Computed values

Crystal & Symmetry & System & Theory & Remark & Volume [Å³/atom] \\
\hline
Hf2ZrCo & Cmc21 & -2.4% uniaxial strain along [100] & r2SCAN & - & 19 \\
PuAl$_2$ & P6/mmm, #191 & - & rMS-RPBEl & not the ground state & 20 \\